Computed values

tetragonal Fe-Pd-Ni compound Fe3Pd4Ni (space group #139) / HISS / near-Fermi-level density of states (DOS, window half-width ≈ 0.4 eV): 0.271 states/eV per atom / near-EF spin polarization: -31.82 % / largest on-site spin moment: 3.603 Bohr magnetons
Ag2RuBr6, sheet / PBEsol / largest on-site spin moment: 0.967 Bohr magnetons
orthorhombic V-Mo-Ni compound VMoNi14 (space group #44) / SevenNet-l3i5 (machine-learned potential) / B0: 220 GPa
LiZrSe2 (space group P-3m1) / HSE06 / calculated band gap: 0.0 eV
Ti5Ir6Zn (space group Immm) / PET-OMat-S (machine-learned potential) / min. optical phonon freq. at Γ (imag. as negative): -25.68 cm^-1
hexagonal Ta4InC2As (space group #187), arsenic-site phosphorus (PAs), 1 out of 4 / r²SCAN / near-Fermi-level density of states (DOS, window half-width ≈ 0.4 eV): 0.358 states/eV per atom
Ti3Rh2Pt2 (space group C2/m), (001) surface, 18.8 Å film / SG4 / surface energy: 2.4 J m⁻²
MnGaGe (space group P4/nmm), Sn substituting for Ge, 1 in 8 / HSE06 / ΔE_sub: 0.2 eV
monoclinic Al6P4AsSb (space group #6), phosphorus-site sulfur (SP) (site 4 of 4), 1 out of 16 / r²SCAN / cell parameter a: 6.887 Å / lattice constant b: 3.971 Å / lattice parameter c: 9.728 Å / ⟨dNN⟩ (dopant site, 4-fold coordination): 2.458 Å / relative change in volume per atom: -0.320 %
monoclinic Ta-Ti-Co-Ru compound TaTiCo3Ru3 (space group #6) / SevenNet-0 (machine-learned potential) / formation energy from the elements: -0.3 eV atom⁻¹
1T-niobium disulfide / HSE03 / near-Fermi-level density of states (DOS, window half-width ≈ 0.4 eV): 0.472 states/eV per atom
trigonal CaMg5As4 (calcium magnesium arsenide) (space group #164), (11-20) slab, 6.4 Å thick film / r²SCAN+D4 / surface energy: 1.0 J m⁻²
monoclinic ordered Sn0.8Ge0.2S0.8Se1.2 (space group #8) / HISS / calculated band gap: 1.3 eV
trigonal Ba5V5O14 (barium vanadium oxide) (space group #164), vanadium-site sulfur (S_V) (site 2 of 3), 1 out of 5 / HSE06 / total magnetic moment per cell: 6 Bohr magnetons / largest on-site spin moment: 2.183 Bohr magnetons
trigonal ordered Hf0.75Ti0.25Se2 (space group #164), neutral selenium vacancy (VSe) (site 3 of 4), 36-atom simulation cell, with respect to the elemental phases / r²SCAN+D3(BJ) / energy of formation: 2.2 eV
Mn2GeI6 (space group P-31m), sheet, 1 layer / HSEsol (remark: not the ground state) / calculated band gap: 3.5 eV